DFT results

Formula  System  Theory  Remark  C_Q(¹⁷O) [MHz]  EFG asymmetry parameter η
low-density a-InGaZnO<sub>4</sub> (ρ = 5.24 g/cm³)  O atom (bonded to 1 In and 2 Ga at 1.83 to 2.17 Å), pristine, quenched model 3  DFT (r2SCAN)  such values missed their lab check; a learned potential made the glass; the sign means little, as η is near 1  4.98  0.90